Simulation summary

| crystal | symmetry | system | theory | remark | result | experiment |
|---|---|---|---|---|---|---|
| Ni2RhAu2Zn3Al | I4mm | - | r2SCAN | - | density 11.43 g/cm³; energy above competing phases 34 meV/atom; cohesive energy 3.69 eV/atom; states at Fermi level 0.30 per eV per atom | - |
| TlMg<sub>11</sub>Se<sub>8</sub>S<sub>4</sub> | P1, #1 | (10-1) slab | r2SCAN | may be polar | surface energy 0.61 J/m2 | - |
| Zr<sub>11</sub>N<sub>12</sub> | R-3m, #166 | - | r2SCAN | - | volume 12.2 Å³/atom | - |
| Y5AlSi6O21 | P1 | - | PBE0 | - | computed least direct gap 7.08 eV; density 4.03 g/cm³; energy above competing phases 82 meV/atom | - |
| Sr<sub>3</sub>CuZn<sub>2</sub>Si<sub>3</sub> | Cmcm, #63 | - | r2SCAN | - | volume 23.4 Å³/atom | - |
| rhombohedral NaNbO<sub>3</sub> | R3c, #161 | - | r2SCAN+rVV10 | - | energy of formation -2.78 eV/atom | NaNbO3 (orthorhombic, Pbcm): formation enthalpy = -2.668 eV/atom (298 K) |
| Li<sub>3</sub>Ti<sub>3</sub>Ta<sub>5</sub>Ir<sub>8</sub>Si<sub>8</sub> | Pmm2, #25 | - | r2SCAN | - | bulk modulus 209 GPa | - |
| K<sub>3</sub>TlLa<sub>4</sub>Se<sub>8</sub> | R-3m, #166 | - | r2SCAN+rVV10 | - | density 4.93 g/cm³; energy above competing phases 0 meV/atom; cohesive energy 4.71 eV/atom | - |
| Mg<sub>30</sub>SnSe<sub>32</sub> | Amm2, #38 | - | r2SCAN+rVV10 | - | energy of formation -1.40 eV/atom | - |
| Co<sub>2</sub>Fe<sub>2</sub>O<sub>3</sub>N | Cmm2, #35 | (021) slab | r2SCAN | perhaps lowered by a distortion | surface energy 0.93 J/m2 | - |
| BaNbTcO7 | R-3 | - | r2SCAN | - | net moment 0.00 μB/atom | - |
| TiCoSi | Pnma, #62 | - | r2SCAN | - | net moment 0.28 μB/atom | - |
| BeSnO<sub>3</sub> | R-3c, #167 | - | r2SCAN | - | density 5.78 g/cm³; energy above competing phases 90 meV/atom; cohesive energy 5.34 eV/atom | - |
| MnTi<sub>2</sub>N<sub>3</sub> | P-3m1, #164 | neutral N vacancy, N-rich | r2SCAN | - | defect formation energy 0.63 eV | - |
| MnTiO4 | P-421m | - | r2SCAN+U | - | bulk modulus 237 GPa | - |
| Hf<sub>2</sub>TaNbC<sub>4</sub> | P2/m, #10 | - | r2SCAN | - | volume 11.8 Å³/atom | - |
| MnGa<sub>3</sub>Nb<sub>11</sub>WO<sub>36</sub> | P1, #1 | - | r2SCAN | - | density 5.53 g/cm³; energy above competing phases 75 meV/atom; cohesive energy 6.34 eV/atom | - |
| Ag<sub>2</sub>Be<sub>3</sub>O<sub>4</sub> | R-3m, #166 | - | r2SCAN | - | net moment 0.00 μB/atom | - |
| TlAs | P4/nmm, #129 | - | r2SCAN+rVV10 | - | energy of formation 0.26 eV/atom | - |
| Pb<sub>2</sub>Y<sub>7</sub>Bi<sub>6</sub>CdTe<sub>24</sub> | R3m, #160 | - | r2SCAN+rVV10 | - | bulk modulus 27 GPa | - |
| Na<sub>14</sub>Li | P4<sub>2</sub>/mnm, #136 | - | r2SCAN | - | energy of formation 0.02 eV/atom | - |
| LiSb(PO<sub>4</sub>)<sub>2</sub> | C2/m, #12 | - | r2SCAN | - | shear modulus 29 GPa; Young's modulus 69 GPa | - |
| CuP<sub>3</sub>O<sub>8</sub> | P-1, #2 | - | r2SCAN+rVV10 | - | energy of formation -1.95 eV/atom | - |
| IrSb<sub>2</sub> | P2<sub>1</sub>/c, #14 | - | r2SCAN+rVV10 | - | net moment 0.00 μB/atom | - |